First-principles data

With PBEsol ΔSCF on r2SCAN+rVV10 geometries, we obtain for a surface Ru atom (bonded to 9 Ru, and to Ru of the adsorbate; level with the adsorbate-free surface's top heavy atom; one of 3 alike) beside the adsorbed product of the step RuCp2 → Ru(C5H5)* + C5H5* on bare Ru(0001) surface (adsorbed at a surface density of 0.99 × 10¹⁴ per cm²) (remark: its lab check passed, but had no case like this; the product may have lower forms) a core-level Ru 3d5/2 binding energy (from the Fermi level, calibrated to one measured line) of 279.85 eV and a core-level Ru 3d5/2 binding-energy shift (relative to the substrate's own line) of -0.14 eV. With RPBE ΔSCF on r2SCAN+rVV10 geometries, we obtain for a surface Ru atom (bonded to 6 Al and 4 Ru, and to O and Mo of the adsorbate; 0.1 Å below the adsorbate-free surface's top heavy atom) beside reacted MoO2Cl2 (split into Cl2MoO (on Al and Ru) and O (on Al and Ru)) on clean RuAl(110) (adsorbed at a surface density of 1.00 × 10¹⁴ per cm²) (remark: its lab check passed, but had no case like this; its calibration, in a metal, may not carry over; other products may be lower) a core-level Ru 3d5/2 binding energy (from the Fermi level, calibrated to one measured line) of 279.51 eV. With HSE06 ΔSCF on r2SCAN+rVV10 geometries, we obtain for a Ru atom (bonded to 4 O) of intact adsorbed RuO4 on Cl/Si(100)-(2×1) (1 ML, one Cl per dimer atom) (adsorbed at a surface density of 0.85 × 10¹⁴ per cm²) (remark: its lab check passed, but had no case like this; its calibration, in a metal, may not carry over; at best metastable, as a reacted form is lower; a bond of the surface opens; less sure, as electrons probably drifted into a level that the hole pulls down; functionals disagree widely; less sure for a transition metal in a compound) a core-level Ru 3d5/2 binding energy (from the vacuum level of the adsorbate-free surface, calibrated to one measured line) of 290.95 eV. With PBEsol ΔSCF on r2SCAN+rVV10 geometries, we obtain for a Ru atom (bonded to 7 C) of intact adsorbed tricarbonyl(2,3-dimethylbutadiene)ruthenium on monoclinic HfO2(-111) hydroxylated to 2.3 bridged and 2.3 terminal OH groups/nm² (adsorbed at a surface density of 0.76 × 10¹⁴ per cm²) (remark: its lab check passed, but had no case like this; its calibration, in a metal, may not carry over; less sure for a transition metal in a compound) a core-level Ru 3d5/2 binding energy (from the vacuum level of the adsorbate-free surface, calibrated to one measured line) of 287.22 eV.